La-doped polar orthorhombic (Pca2_1) HfO₂ with La on 6.25% of cation sites, compensating vacancies on 1.56% and uncompensated vacancies on 3.12% of the O sites (stress-free, Hf₃₀La₂O₆₁ SQS supercell, one configuration) was studied in r2SCAN (remark: not checked against measurements), where its Hill average of the bulk modulus, K_H equals 197 GPa and its shear modulus (Voigt–Reuss–Hill average) equals 102 GPa. tetragonal (P42/nmc) ZrO₂ doped with 18.8 at.% Ce (cation basis) (stress-free, Zr₂₆Ce₆O₆₄ SQS supercell, one configuration) was studied in r²SCAN+rVV10 (remark: not checked against measurements), where its Hill average of the bulk modulus, K_H equals 183 GPa and its shear modulus (Voigt–Reuss–Hill average) equals 71 GPa. Within LDA, polar orthorhombic (Pca21) ZrO₂ with Be on 9.38% of the cation sites and compensating vacancies on 4.69% of the O sites (stress-free, Zr₂₉Be₃O₆₁ SQS supercell, one configuration) (remark: not checked against measurements; the polar phase is strongly distorted; a more distorted form of the stress-free polar phase is lower) is found to have a Hill average of the bulk modulus, K_H of 199 GPa and a shear modulus (Voigt–Reuss–Hill average) of 83 GPa. Within r²SCAN+rVV10, polar orthorhombic (Pca21) Hf0.75Zr0.25O2 with La on 6.25% of the cation sites and compensating vacancies on 1.56% of the O sites (stress-free, one quasi-random Hf23Zr7La2O63 cell) (remark: not checked against measurements) is found to have a Hill average of the bulk modulus, K_H of 207 GPa and a shear modulus (Voigt–Reuss–Hill average) of 105 GPa. monoclinic (P21/c) Hf₀.₅Zr₀.₅O₂ where Al and Ce occupy 6.25% and 3.12% of the cation sites and compensating vacancies occupy 1.56% of the O sites (stress-free, Zr₁₅Hf₁₄Al₂CeO₆₃ SQS supercell, one configuration) was studied in r²SCAN+rVV10 (remark: not checked against measurements), where its Hill average of the bulk modulus, K_H equals 184 GPa and its shear modulus (Voigt–Reuss–Hill average) equals 94 GPa. polar orthorhombic (Pca21) Hf₀.₂₅Zr₀.₇₅O₂ with Ca on 3.12% of the cation sites and compensating vacancies on 1.56% of the O sites (stress-free, Zr₂₄Hf₇CaO₆₃ SQS supercell, one configuration) was studied in PBEsol (remark: not checked against measurements), where its Hill average of the bulk modulus, K_H equals 206 GPa and its shear modulus (Voigt–Reuss–Hill average) equals 99 GPa. polar orthorhombic (Pca21) ZrO₂ with Zn on 3.12% of the cation sites and compensating vacancies on 1.56% of the O sites (stress-free, Zr₃₁ZnO₆₃ SQS supercell, one configuration) was studied in HSE06 (remark: not checked against measurements), where its Hill average of the bulk modulus, K_H equals 199 GPa and its shear modulus (Voigt–Reuss–Hill average) equals 101 GPa. polar orthorhombic (Pca21) Hf0.5Zr0.5O2 with Gd on 6.25% of the cation sites, Ce on 3.12% of the cation sites and compensating vacancies on 1.56% of the O sites (stress-free, one quasi-random Zr15Hf14Gd2CeO63 cell) was studied in LDA (remark: not checked against measurements), where its Hill average of the bulk modulus, K_H equals 224 GPa and its shear modulus (Voigt–Reuss–Hill average) equals 101 GPa. Within LDA, polar orthorhombic (Pca21) HfO₂ with Lu on 12.5% of the cation sites and Nb on 12.5% of the cation sites (stress-free, Hf₂₄Lu₄Nb₄O₆₄ SQS supercell, one configuration) (remark: not checked against measurements) is found to have a Hill average of the bulk modulus, K_H of 225 GPa and a shear modulus (Voigt–Reuss–Hill average) of 113 GPa. Within r²SCAN+rVV10, charge-compensated B-doped tetragonal HfO₂ (P42/nmc) with B on 6.25% of cation sites and vacancies on 1.56% of O sites (stress-free, Hf₃₀B₂O₆₃ SQS supercell, one configuration) (remark: not checked against measurements; the tetragonal cell is distorted, and is tetragonal only on average) is found to have a Hill average of the bulk modulus, K_H of 197 GPa and a shear modulus (Voigt–Reuss–Hill average) of 69 GPa. polar orthorhombic (Pca21) HfO₂ with Y on 12.5% of the cation sites and Ta on 12.5% of the cation sites (stress-free, Hf₂₄Y₄Ta₄O₆₄ SQS supercell, one configuration) was studied in r2SCAN (remark: not checked against measurements), where its Hill average of the bulk modulus, K_H equals 200 GPa and its shear modulus (Voigt–Reuss–Hill average) equals 108 GPa. Within r²SCAN+rVV10, Ca-Nb co-doped m-Hf₀.₅Zr₀.₅O₂ (P21/c), 6.25 cat% Ca and 12.5 cat% Nb (stress-free, Hf₁₃Zr₁₃Nb₄Ca₂O₆₄ SQS supercell, one configuration) (remark: not checked against measurements) is found to have a Hill average of the bulk modulus, K_H of 173 GPa and a shear modulus (Voigt–Reuss–Hill average) of 95 GPa. Within r²SCAN+rVV10, monoclinic (P21/c) ZrO2 with Si on 12.5% of the cation sites, with the dopants filling adjacent cation planes in turn, normal to the polar phase's a axis (stress-free, Zr28Si4O64 cell) (remark: not checked against measurements; the monoclinic phase is strongly distorted) is found to have a Hill average of the bulk modulus, K_H of 195 GPa and a shear modulus (Voigt–Reuss–Hill average) of 85 GPa. Within r²SCAN+rVV10, polar orthorhombic (Pca21) Hf₀.₅Zr₀.₅O₂ with La on 12.5% of the cation sites and Nb on 12.5% of the cation sites (stress-free, Hf₁₂Zr₁₂La₄Nb₄O₆₄ SQS supercell, one configuration) (remark: not checked against measurements; uncertain, as one strain is very soft) is found to have a Hill average of the bulk modulus, K_H of 135 GPa and a shear modulus (Voigt–Reuss–Hill average) of 84 GPa. Within PBEsol, polar orthorhombic (Pca21) Hf0.5Zr0.5O2 with S on 6.25% of the anion sites (stress-free, Hf₁₆Zr₁₆O₆₀S₄ SQS supercell, one configuration) (remark: not checked against measurements) is found to have a Hill average of the bulk modulus, K_H of 199 GPa and a shear modulus (Voigt–Reuss–Hill average) of 87 GPa. polar orthorhombic (Pca21) Hf₀.₅Zr₀.₅O₂ with Dy on 6.25% of the cation sites and compensating vacancies on 1.56% of the O sites (stress-free, Hf₁₅Zr₁₅Dy₂O₆₃ SQS supercell, one configuration) was studied in r²SCAN+rVV10 (remark: not checked against measurements), where its Hill average of the bulk modulus, K_H equals 213 GPa and its shear modulus (Voigt–Reuss–Hill average) equals 105 GPa. polar orthorhombic ZrO₂ whose cation sites are 12.5% Y and 6.25% Ti, with 3.12% of the O sites vacant to compensate (stress-free, Zr₂₆Y₄Ti₂O₆₂ SQS supercell, one configuration) was studied in LDA (remark: not checked against measurements; the polar phase is strongly distorted), where its Hill average of the bulk modulus, K_H equals 213 GPa and its shear modulus (Voigt–Reuss–Hill average) equals 88 GPa. Within r²SCAN+rVV10, polar orthorhombic (Pca21) ZrO₂ with Sm on 6.25% of the cation sites and compensating vacancies on 1.56% of the O sites (stress-free, Zr₃₀Sm₂O₆₃ SQS supercell, one configuration) (remark: not checked against measurements) is found to have a Hill average of the bulk modulus, K_H of 201 GPa and a shear modulus (Voigt–Reuss–Hill average) of 98 GPa. Within r²SCAN+rVV10, monoclinic (P21/c) Hf0.5Zr0.5O2 with Sc on 6.25% of the cation sites, compensating vacancies on 1.56% of the O sites and uncompensated vacancies on 1.56% of the O sites (stress-free, one quasi-random Hf15Zr15Sc2O62 cell) (remark: not checked against measurements) is found to have a Hill average of the bulk modulus, K_H of 180 GPa and a shear modulus (Voigt–Reuss–Hill average) of 93 GPa. charge-compensated La-doped tetragonal HfO₂ (P42/nmc) with La on 6.25% of cation sites and vacancies on 1.56% of O sites (stress-free, Hf₃₀La₂O₆₃ SQS supercell, one configuration) was studied in r²SCAN+rVV10 (remark: not checked against measurements; the tetragonal cell is distorted, and is tetragonal only on average), where its Hill average of the bulk modulus, K_H equals 201 GPa and its shear modulus (Voigt–Reuss–Hill average) equals 63 GPa. polar orthorhombic (Pca21) ZrO₂ with B on 12.5% of the cation sites and compensating vacancies on 3.12% of the O sites (stress-free, Zr₂₈B₄O₆₂ SQS supercell, one configuration) was studied in LDA (remark: not checked against measurements; the polar phase is strongly distorted), where its Hill average of the bulk modulus, K_H equals 179 GPa and its shear modulus (Voigt–Reuss–Hill average) equals 76 GPa. Within HSE06, polar orthorhombic (Pca21) HfO2 with Co on 6.25% of the cation sites and compensating vacancies on 3.12% of the O sites (stress-free, one quasi-random Hf30Co2O62 cell) (remark: not checked against measurements) is found to have a Hill average of the bulk modulus, K_H of 200 GPa and a shear modulus (Voigt–Reuss–Hill average) of 102 GPa. polar orthorhombic (Pca21) Hf0.5Zr0.5O2 with Sr on 9.38% of the cation sites and compensating vacancies on 4.69% of the O sites (stress-free, one quasi-random Zr15Hf14Sr3O61 cell) was studied in HSE06 (remark: not checked against measurements), where its Hill average of the bulk modulus, K_H equals 184 GPa and its shear modulus (Voigt–Reuss–Hill average) equals 82 GPa. the noncentrosymmetric orthorhombic Pca2₁ polymorph of Hf₀.₂₅Zr₀.₇₅O₂ (stress-free, Zr₂₄Hf₈O₆₄ SQS supercell, one configuration) was studied in LDA (remark: not checked against measurements), where its Hill average of the bulk modulus, K_H equals 229 GPa and its shear modulus (Voigt–Reuss–Hill average) equals 113 GPa. Within r²SCAN+rVV10, Sn-doped monoclinic ZrO₂ (P21/c) with 3.12% of cation sites doped and uncompensated O vacancies on 3.12% of O sites (stress-free, Zr₃₁SnO₆₂ SQS supercell, one configuration) (remark: not checked against measurements) is found to have a Hill average of the bulk modulus, K_H of 185 GPa and a shear modulus (Voigt–Reuss–Hill average) of 87 GPa. Within PBEsol, polar orthorhombic (Pca21) Hf₀.₂₅Zr₀.₇₅O₂ with Y on 12.5% of the cation sites and compensating vacancies on 3.12% of the O sites (stress-free, Zr₂₁Hf₇Y₄O₆₂ SQS supercell, one configuration) (remark: not checked against measurements; a more distorted form of the stress-free polar phase is lower) is found to have a Hill average of the bulk modulus, K_H of 201 GPa and a shear modulus (Voigt–Reuss–Hill average) of 83 GPa. HfO₂, tetragonal, S.G. P42/nmc, cation sites 12.5% Lu and 12.5% Ta (stress-free, Hf₂₄Lu₄Ta₄O₆₄ SQS supercell, one configuration) was studied in r²SCAN+rVV10 (remark: not checked against measurements; the tetragonal cell is distorted, and is tetragonal only on average), where its Hill average of the bulk modulus, K_H equals 206 GPa and its shear modulus (Voigt–Reuss–Hill average) equals 62 GPa. Within r²SCAN+rVV10, polar orthorhombic (Pca2_1) ZrO₂, Si on 6.25% of cation sites, dopants filling adjacent cation planes in turn, planes normal to the polar phase's c axis (fully relaxed Zr₃₀Si₂O₆₄ supercell) (remark: not checked against measurements) is found to have a Hill average of the bulk modulus, K_H of 185 GPa and a shear modulus (Voigt–Reuss–Hill average) of 86 GPa. Within r²SCAN+rVV10, t-Hf₀.₅Zr₀.₅O₂ (space group P42/nmc) co-doped with 12.5% Y and 6.25% Ti on cation sites plus 3.12% compensating V_O per O site (stress-free, Hf₁₃Zr₁₃Y₄Ti₂O₆₂ SQS supercell, one configuration) (remark: not checked against measurements; the tetragonal cell is distorted, and is tetragonal only on average) is found to have a Hill average of the bulk modulus, K_H of 152 GPa and a shear modulus (Voigt–Reuss–Hill average) of 46 GPa. Within r²SCAN+rVV10, 6.25 cat.% Ce-doped tetragonal ZrO₂ (P42/nmc), dopants filling adjacent cation planes in turn normal to the polar-phase c axis (fully relaxed Zr₃₀Ce₂O₆₄ supercell) (remark: not checked against measurements) is found to have a Hill average of the bulk modulus, K_H of 192 GPa and a shear modulus (Voigt–Reuss–Hill average) of 76 GPa. the P42/nmc polymorph of HfO₂ with an overall cation-site Al occupancy of 12.5%, a compensating O-site vacancy fraction of 3.12% and the dopants ordered to fill contiguous cation planes one at a time, perpendicular to the polar polymorph's c axis (fully relaxed Hf₂₈Al₄O₆₂ supercell) was studied in r²SCAN+rVV10 (remark: not checked against measurements; the tetragonal cell is distorted, and is tetragonal only on average), where its Hill average of the bulk modulus, K_H equals 159 GPa and its shear modulus (Voigt–Reuss–Hill average) equals 59 GPa. Within r2SCAN, polar orthorhombic (Pca21) HfO2 with Sc on 3.12% of the cation sites and F on 1.56% of the anion sites (stress-free, one quasi-random Hf31ScO63F cell) (remark: not checked against measurements) is found to have a Hill average of the bulk modulus, K_H of 220 GPa and a shear modulus (Voigt–Reuss–Hill average) of 117 GPa.